ωB97X-D3(BJ) run on precursor complex in the gas-phase ligand metathesis of Ti(CH3)Cl3 with Al(C2H5)3 giving Ti(C2H5)Cl3 and Al(C2H5)2(CH3), total electron spin 0 finished: entropy with respect to the infinitely separated reactants (298 K, 1 bar) = -175.2 J/(mol K), length of the additional Cl-Al bond between the two reactants = 2.61 angstrom, Cl–Al Mayer BO (additional inter-reactant bond) = 0.24, Hirshfeld partial charge summed over the first reactant's atoms = 0.21 e
ωB97X-D3(BJ) run on reactant complex of the gas-phase abstraction Sc(Me-amd)3 + CH3 → Sc(CH3NC(CH3)NCH2)(Me-amd)2 + CH4, doublet; Me-amd: N,N'-dimethylacetamidinate finished: entropy with respect to the infinitely separated reactants (298 K, 1 bar) = -93.5 J/(mol K), Hirshfeld partial charge summed over the first reactant's atoms = -0.03 e, net spin population on the first reactant fragment = 0.05
ωB97X-D3(BJ) run on product adduct in the gas-phase ligand-exchange reaction of WH2F4 with SiH4 to give WH3F3 and SiH3F, total electron spin 0 finished: entropy with respect to the infinitely separated reactants (298 K, 1 bar) = -125.2 J/(mol K), Hirshfeld partial charge summed over the first reactant's atoms = -0.18 e
ωB97X-D3(BJ) run on the product complex of the gas-phase ligand exchange Mo(CH2CHCH2)Cp(CO)2 + SiH2I2 → MoCpI(CO)2 + SiH2ICH2CHCH2, singlet finished: entropy with respect to the infinitely separated reactants (298 K, 1 bar) = -177.6 J/(mol K), Hirshfeld partial charge summed over the first reactant's atoms = 0.21 e
ωB97X-D3(BJ) run on the product complex of the gas-phase abstraction ReCl5 + CH3 → ReCl4 + CH3Cl, quartet finished: entropy with respect to the infinitely separated reactants (298 K, 1 bar) = -118.2 J/(mol K), Hirshfeld partial charge summed over the first reactant's atoms = -0.16 e, net spin population on the first reactant fragment = 2.99
ωB97X-D3(BJ) run on reactant complex of the gas-phase protolysis MgCp2 + CH3OH → Mg(CH3O)Cp + CpH, total electron spin 0 finished: entropy with respect to the infinitely separated reactants (298 K, 1 bar) = -139.3 J/(mol K), Hirshfeld partial charge summed over the first reactant's atoms = -0.12 e
ωB97X-D3(BJ) run on the reactant complex of the gas-phase ligand exchange WO2Cl2 + Al(C2H5)3 → WO2(C2H5)Cl + Al(C2H5)2Cl, singlet finished: entropy with respect to the infinitely separated reactants (298 K, 1 bar) = -204.7 J/(mol K), length of the additional O-Al bond between the two reactants = 1.91 angstrom, O–Al Mayer BO (additional inter-reactant bond) = 0.53, Hirshfeld partial charge summed over the first reactant's atoms = 0.09 e
ωB97X-D3(BJ) run on pre-reaction complex of the gas-phase oxidative addition PtCl2(CO) + Cl2 → PtCl4(CO), total electron spin 0 finished: entropy with respect to the infinitely separated reactants (298 K, 1 bar) = -143.7 J/(mol K), Hirshfeld partial charge summed over the first reactant's atoms = -0.22 e